1. IrIn₅ (Pmma, no. 51), neutral missing indium atom (VIn) (site 1 of 4), 24-atom cell: HSE06 electronic DOS in a window of about ±0.4 eV centered on the Fermi energy 0.381 states/eV per atom
2. SrRhAs (P6₃/mmc, no. 194), neutral missing arsenic atom (VAs), 24-atom cell, from the pure elements: LDA (remark: doubtful: it includes the strain energy of another functional's geometry) E_f 3.4 eV
3. Sc₄AsTe₂Se₂ (C2/m, no. 12): PBEsol mean atomic volume 23 A^3/atom
4. RuNi₂Cu₂ (0001) surface (R3̄m, no. 166), 10.2 Å film: r2SCAN+rVV10 work function 4.7 eV
5. Cu₄Zn₈Sn (C2/m, no. 12), neutral copper on the zinc site (CuZn) (10-fold site), 26-atom cell: r2SCAN mean radial displacement of the defect's first coordination shell (positive outward) -0.037 angstrom, maximum displacement of a host atom from its unrelaxed position 0.092 angstrom
6. Sr2CuO2ClBr (I4mm), (100) surface, 5.9 Å film: r2SCAN surface energy σ 1.0 J m-2
7. La₃Co₂Sn₇ (P2/m, no. 10), neutral missing tin atom (VSn) (site 1 of 4), 24-atom cell: LDA electronic DOS in a window of about ±0.4 eV centered on the Fermi energy 0.664 states/eV per atom
8. Ta₂Ni₉Al (P4/mmm, no. 123), molybdenum substituting for tantalum (MoTa), 1 in 8: PBEsol substitutional energy 1.4 eV
9. Ti₄Ta₄W₃ (110) surface (C2/m, no. 12), 13.4 Å film: r2SCAN+SOC electronic DOS in a window of about ±0.2 eV centered on the Fermi energy 1.115 states/eV per atom
10. NiPdAuZn₃ (I4/mmm, no. 139): LDA electronic DOS in a window of about ±0.4 eV centered on the Fermi energy 0.333 states/eV per atom
11. CaYSn2 (P4/mmm): r2SCAN electronic DOS in a window of about ±0.4 eV centered on the Fermi energy 0.556 states/eV per atom
12. CaCuO2 (P4/mmm), W substituting for Ca, 12.5% W: HSE06 electronic DOS in a window of about ±0.4 eV centered on the Fermi energy 0.209 states/eV per atom
13. CsClF₂ (010) surface (Pnnm, no. 58), 7.6 Å film: LDA (remark: doubtful: it includes the strain energy of another functional's geometry) surface energy σ 0.1 J m-2
14. Sc₄Pd₂AuGa (101̄0) surface (R3̄m, no. 166), 6.7 Å film: HSE06 (remark: doubtful: it includes the strain energy of another functional's geometry) surface energy σ 1.4 J m-2
15. P₂WO₈, 2D sheet: r2SCAN IP 10.1 eV
16. Ti₂Nb₅Mo (100) surface (I4/mmm, no. 139), 4.6 Å film: r2SCAN electronic DOS in a window of about ±0.2 eV centered on the Fermi energy 1.371 states/eV per atom
17. BaAuO₂ (P6₃/mmc, no. 194), fluorine substituting for oxygen (FO), 1 in 16: LDA electronic DOS in a window of about ±0.4 eV centered on the Fermi energy 1.039 states/eV per atom
18. IrPdNi₂Si₂ (P4mm, no. 99), bismuth substituting for silicon (BiSi) (next to 1 Ir, 4 Ni and 4 Pd), 1 in 8: r2SCAN electronic DOS in a window of about ±0.4 eV centered on the Fermi energy 0.346 states/eV per atom
19. Sc4GeAsTe2 (P2/m), neutral Sc vacancy (next to 2 As, 1 Ge and 3 Te), 32-atom cell, from the pure elements: r2SCAN E_f 2.7 eV
20. Mg2Rh3Si (Cmmm), (010) surface, 19.0 Å film: r2SCAN+SOC electronic DOS in a window of about ±0.2 eV centered on the Fermi energy 0.297 states/eV per atom
21. LaGeI (P-3m1), neutral Ge interstitial, 24-atom cell: LDA electronic DOS in a window of about ±0.4 eV centered on the Fermi energy 0.269 states/eV per atom
22. Y₄P₄TeSe₃ (Cm, no. 8): PBEsol average nearest-neighbor distance around Se (CN = 5) 2.930 angstrom, average nearest-neighbor distance around Te (CN = 5) 2.962 angstrom
23. trirutile ZnTa₂O₆: GW (G0W0 from r2SCAN) calculated Eg 4.4 eV; vs experiment: ZnTa2O6 (Pbcn): band gap 4.36 eV
24. Ta₅Mn₄Rh (P4/mmm, no. 123): PBEsol calculated Eg 0.0 eV